Simulation summary

When the reaction [C2H3O2]* + Ru(C6H6)(chd) → [C2H3O2]Ru(C6H6)* + chd (Ru(C6H6)(chd) = (benzene)(1,3-cyclohexadiene)ruthenium) at a full inhibitor layer of acetic acid (bound by AcOH + NH2* → C2H3O2* + NH3; 4.3 per nm²) on NH2/NH-terminated amorphous Si3N4 (4.3 NH2/nm², 4.3 NH/nm²) (1.16 nm² cell, gas at 10 Pa) is calculated with transition-state theory on rev-vdW-DF2//r2SCAN+rVV10 (remark: not checked against measurements; from a constrained structure, not a true saddle; its edge-sharing tetrahedra may be unusually reactive; one patch of a glass that a learned potential made; the slab has a lower form; the true top may be higher; with estimated vibrations), the log10 of the net rate per site in s⁻¹, ignoring competing reactions (150 °C) is -34.7, the log10 of the net rate per site in s⁻¹, ignoring competing reactions (250 °C) is -28.3 and the log10 of the net rate per site in s⁻¹, ignoring competing reactions (350 °C) is -23.8. We ran LDA on Zn/Si co-doped zinc-blende AlN (12.5% Zn and 12.5% Si, as fractions of cation sites) (stress-free, one quasi-random Al36Zn6Si6N48 cell) (remark: not checked against measurements) and found that its lattice constant a is 4.336 Å.